DFT results

| Formula | Symmetry | Case | Method | Remark | Result | observed |
|---|---|---|---|---|---|---|
| rutile tin dioxide | - | Si$_\text{Sn}$ | HSE | the host's gap may be too narrow | transition level above valence band (+1/0) 0.51 eV; transition level below conduction band (+1/0) 2.36 eV | - |
| monoclinic HfO2 | P21/c | Rh on Hf's site, net spin 1 μB at charge -4 and 0 μB at charge -5 | HISS | one charge is never the lowest (negative U); this method missed its lab check | transition level above valence band (-4/-5) 5.99 eV; transition level below conduction band (-4/-5) 0.59 eV | - |
| freestanding buckled arsenene monolayer with one adsorbed Pt atom | - | - | r2SCAN+rVV10 + spin-orbit coupling | the same atoms are lower as another defect; such values missed their lab check | transition level above valence band (0/-1) 1.38 eV; transition level below conduction band (0/-1) 0.42 eV; transition level relative to the vacuum level (0/-1) -4.17 eV | - |
| silicon | - | C$_\text{i}$ | HSE | a charge may not be stable; a lower state may be missing; this method missed its lab check | transition level above valence band (0/-1) 1.06 eV; transition level below conduction band (0/-1) 0.08 eV | Si (Fd-3m): defect level above the valence band = 1 eV (for C, acceptor (0/-), interstitial), defect level below the conduction band = 0.1 eV (for C, acceptor, interstitial carbon (split-interstitial)) |
| indium phosphide | - | Ga$_\text{P}$, total spin moment of 2 μB in the +2 charge state and 3 μB in the +1 charge state | r²SCAN | one charge is never the lowest (negative U); the same atoms are lower as another defect; the spin is unsure; one charge would lose its carrier to a band; this method missed its lab check | transition level above valence band (+2/+1) -0.15 eV; transition level below conduction band (+2/+1) 1.18 eV | - |
| ferroelectric lithium tantalate | R3c, #161 | As$_\text{i}$ | DD-RSH-CAM | a lower state may be missing; the guest may have taken a host atom's site; this method missed its lab check | transition level above valence band (+3/-1) 5.08 eV; transition level below conduction band (+3/-1) 1.54 eV | - |
| PZT 50/50 | R3m, #160 | As$_\text{O}$, at the 9b position, nearest neighbors 1 Zr, 1 Ti and 1 Pb, mean distance 2.19 Å | HSE | the host's gap is unsure; not checked against measurements | transition level above valence band (+3/-1) 2.17 eV; transition level below conduction band (+3/-1) 1.76 eV | - |
| substrate-free 1L black phosphorus (phosphorene) with one adsorbed C atom | - | - | dielectric-dependent range-separated hybrid r2SCAN | the same atoms are lower as another defect; such values missed their lab check | transition level above valence band (+1/0) 0.21 eV; transition level below conduction band (+1/0) 1.94 eV; transition level relative to the vacuum level (+1/0) -5.55 eV; transition level above valence band (0/-1) 1.33 eV; transition level below conduction band (0/-1) 0.82 eV; transition level relative to the vacuum level (0/-1) -4.42 eV | - |
| an adatom of Sn on free-standing monolayer 2H-MoSe2 | - | - | rev-vdW-DF2 | such values missed their lab check | transition level above valence band (+2/+1) -0.23 eV; transition level below conduction band (+2/+1) 1.72 eV; transition level relative to the vacuum level (+2/+1) -5.76 eV; transition level above valence band (+1/0) 0.62 eV; transition level below conduction band (+1/0) 0.87 eV; transition level relative to the vacuum level (+1/0) -4.91 eV | - |
| substitutional CH on the Se site in freestanding single-layer 1T-PtSe$_2$ | - | - | r2SCAN+rVV10 | such values missed their lab check | transition level above valence band (+1/0) -0.14 eV; transition level below conduction band (+1/0) 1.71 eV; transition level relative to the vacuum level (+1/0) -6.09 eV; transition level above valence band (0/-1) 0.69 eV; transition level below conduction band (0/-1) 0.89 eV; transition level relative to the vacuum level (0/-1) -5.26 eV | - |
| 3R-molybdenum disulfide | - | C$_\text{S}$, lattice site of multiplicity 3 and Wyckoff letter a, bonded to 3 Mo, bond lengths averaging 2.40 Å | DD-RSH-CAM | - | transition level above valence band (0/-1) 0.69 eV; transition level below conduction band (0/-1) 0.69 eV | - |
| oxygen interstitial (O_i) in amorphous Ga$_2$O$_3$ | - | site optimized at q = 0 to a peroxide unit, with Ga neighbors 1.86 and 2.16 Å from one O and 1.90 and 2.16 Å from the other | r²SCAN | a learned potential made the glass; not checked against measurements, and a related check on crystals missed; one site in one model | transition level above valence band (0/-2) 1.48 eV | - |
| alpha-quartz silica | - | Au$_\text{i}$, total spin moment of 1 μB in the 0 charge state and 0 μB in the -1 charge state, with a metastable structure in the -1 charge state | DD-r2SCAN | one charge is never the lowest (negative U) | transition level above valence band (0/-1) 6.73 eV; transition level below conduction band (0/-1) 3.85 eV | - |
| cubic Y2O3 | Ia-3 | C on Y's site, on the 24d site with 6 O neighbours at a mean 2.28 Å | G₀W₀@r2SCAN + r2SCAN relaxation energies | the carriers may be the host's own; a charge may not be stable; the host's gap may be too narrow; not converged with the cell's size; not checked against measurements | transition level above valence band (-2/-3) 5.45 eV | - |
| interstitial La solute atom in amorphous Si:H with c_H = 10 at.% | - | ground-state site in each structural model, averaged over models | DD-PBE0 on r2SCAN geometries | not checked against measurements; a learned potential made the glass | transition level above valence band (+3/+1) 0.21 eV | - |
| S adsorbed on free-standing monolayer 1T-PtS$_2$ | - | - | dielectric-dependent range-separated hybrid r2SCAN | such values missed their lab check | transition level above valence band (+1/0) 0.26 eV; transition level below conduction band (+1/0) 2.90 eV; transition level relative to the vacuum level (+1/0) -7.01 eV | - |
| Sb on Sn's site in free-standing monolayer SnSe (puckered) | - | - | HSE | such values missed their lab check | transition level above valence band (+1/-1) 1.02 eV; transition level below conduction band (+1/-1) 0.58 eV; transition level relative to the vacuum level (+1/-1) -3.75 eV | - |
| 2H-tungsten disulfide | P6$_3$/mmc, #194 | Ru$_\text{i}$ | DD-RSH-CAM | a lower state may be missing; less sure for a partly filled d or f shell; a charge may not be stable; this method missed its lab check | transition level above valence band (+2/+1) 0.20 eV; transition level below conduction band (+2/+1) 1.42 eV; transition level above valence band (-1/-2) 1.39 eV; transition level below conduction band (-1/-2) 0.23 eV | - |
| alpha-Si3N4 | P31c | interstitial Pt | r2SCAN with HSE06 band edges | a lower state may be missing; spin-orbit coupling matters here, and is left out; less sure for a partly filled d or f shell; an unsure finite-size correction; the host's gap may be too narrow | transition level above valence band (+2/+1) 1.19 eV; transition level below conduction band (+2/+1) 4.95 eV | - |
| t-zirconia | - | Ce$_\text{Zr}$ | r2SCAN with HSE06 band edges | less sure for a partly filled d or f shell; the carriers may be the host's own; a charge may not be stable; the host's gap may be too narrow; not checked against measurements | transition level above valence band (+2/0) 1.15 eV; transition level below conduction band (+2/0) 4.56 eV | - |
| adjacent S vacancies in the same plane of free-standing monolayer 1T-ZrS$_2$ | - | - | r2SCAN+rVV10 | a shallow level, mostly set by the cell's size; depends on the cell's size; such values missed their lab check | transition level above valence band (+1/0) 1.33 eV; transition level below conduction band (+1/0) 0.21 eV; transition level relative to the vacuum level (+1/0) -5.47 eV | - |
| CuAu-ordered GaAlAs2 | P-4m2 | Ag on Al's site, an ordered alloy | HSE | less sure for a partly filled d or f shell | transition level above valence band (0/-1) 0.49 eV; transition level below conduction band (0/-1) 1.36 eV; transition level above valence band (-1/-2) 0.84 eV; transition level below conduction band (-1/-2) 1.01 eV | - |
| hexagonal La2O3 | P-3m1 | interstitial Pd | r2SCAN with HSE06 band edges | a lower state may be missing; less sure for a partly filled d or f shell; r2SCAN misplaces the host's 4f levels; a charge may not be stable; the host's gap may be too narrow | transition level above valence band (+3/+2) 1.20 eV; transition level below conduction band (+3/+2) 4.08 eV | - |
| gallium arsenide | - | B$_\text{i}$ | DD-RSH-CAM | a lower state may be missing; spin-orbit coupling matters here, and is left out; this method missed its lab check | transition level above valence band (+1/-1) 1.13 eV; transition level below conduction band (+1/-1) 0.45 eV | - |
| 4H-silicon carbide | - | Au$_\text{i}$ | DD-RSH-CAM | a lower state may be missing; spin-orbit coupling matters here, and is left out; less sure for a partly filled d or f shell; this method missed its lab check | transition level above valence band (+1/-1) 2.42 eV; transition level below conduction band (+1/-1) 0.91 eV | - |
| α-quartz germanium dioxide | - | Si$_\text{i}$ | G₀W₀@r2SCAN + r2SCAN relaxation energies | a lower state may be missing; an unsure finite-size correction; a charge may not be stable; the host's gap may be too narrow; the carriers probably lie mostly on the host's atoms; the guest may have taken a host atom's site; not converged with the cell's size; not checked against measurements | transition level above valence band (+4/+3) 2.03 eV; transition level above valence band (+3/+2) 1.86 eV | - |
| vacant Sn site in a free-standing single puckered layer of SnS | - | - | r2SCAN+rVV10 | one charge is never the lowest in HSE06 (negative U); such values missed their lab check | transition level above valence band (+1/0) -0.12 eV; transition level below conduction band (+1/0) 1.99 eV; transition level relative to the vacuum level (+1/0) -5.07 eV; transition level above valence band (0/-1) 0.84 eV; transition level below conduction band (0/-1) 1.03 eV; transition level relative to the vacuum level (0/-1) -4.12 eV | - |
| free-standing 2H-WSe$_2$ monolayer with Mg at the W site | - | - | r2SCAN+rVV10 + spin-orbit coupling | such values missed their lab check | transition level above valence band (-1/-2) 1.60 eV; transition level below conduction band (-1/-2) -0.19 eV; transition level relative to the vacuum level (-1/-2) -3.49 eV | - |
| nitrogen substituting for oxygen in amorphous indium gallium oxide with In:Ga = 2:1 | - | threefold O site in the pristine host, with Ga at 1.90 Å and In at 2.03 and 2.18 Å | r²SCAN | a learned potential made the glass; not checked against measurements, and a related check on crystals missed; one site in one model | transition level above valence band (+1/-1) 1.40 eV | - |
| substitutional defect Zn_Ga in an unsupported GaS sheet one monolayer thick | - | - | r2SCAN+rVV10 + spin-orbit coupling | such values missed their lab check | transition level above valence band (+1/0) 0.30 eV; transition level below conduction band (+1/0) 2.50 eV; transition level relative to the vacuum level (+1/0) -6.19 eV; transition level above valence band (0/-1) 1.00 eV; transition level below conduction band (0/-1) 1.80 eV; transition level relative to the vacuum level (0/-1) -5.49 eV | - |
| wurtzite GaN | P63mc | Sc on Ga's site next to a vacancy of N, net spin 0 μB at charge +3 and 1 μB at charge +2, in a metastable form at charge +2 | HISS | the pair isn't bound at some charges; this method missed its lab check | transition level above valence band (+3/+2) 0.91 eV; transition level below conduction band (+3/+2) 3.15 eV | - |
| yttrium aluminum garnet (YAG) | - | P$_\text{Y}$ | r2SCAN with HSE06 band edges | the host's gap may be too narrow | transition level above valence band (+2/0) 2.78 eV; transition level below conduction band (+2/0) 3.48 eV | - |